First-principles data

transition-state theory on optB88-vdW//r2SCAN+rVV10 (no better than guessing on published processes) predicts that the initial uptake of tetrakis(dimethylamido)hafnium after the inhibitor bis(dimethylamino)dimethylsilane (100 Pa; a full layer wherever it stays) on clean C54-TiSi2(001) relative to a-HfO2 with a surface coverage of 6.7 OH nm⁻² (under 10 Pa of precursor) (remark: r2SCAN+rVV10 missed its lab check on sticking probabilities; first steps on ideal surfaces, not a film's selectivity; one patch of a glass that a learned potential made; the limits are for a further step that takes 1 s or no time; the slab has a lower form; this approach missed its lab check on selectivity; uptake on HfO2 is rough; uptake on TiSi2(001) may be too high) has a lower limit of log10 of the uptake rate on TiSi2(001) over that on HfO2 at 150 °C of -12.9, a lower limit of log10 of the uptake rate on TiSi2(001) over that on HfO2 at 250 °C of 7.9, a lower limit of log10 of the uptake rate on TiSi2(001) over that on HfO2 at 350 °C of 8.4, a log10(r_TiSi2(001)/r_HfO2) upper bound (150 °C) of -6.0, a log10(r_TiSi2(001)/r_HfO2) upper bound (250 °C) of 13.6 and a log10(r_TiSi2(001)/r_HfO2) upper bound (350 °C) of 13.3.